Simulation summary

According to PBEsol+D3(BJ), Au2AsPO8 (C2, monoclinic) (remark: doubtful: it includes the strain energy of another functional's geometry) has an energy of mixing ΔE_mix (reference states: AuPO4 and AuAsO4, both in space group C2/c) of 3.624 meV atom⁻¹.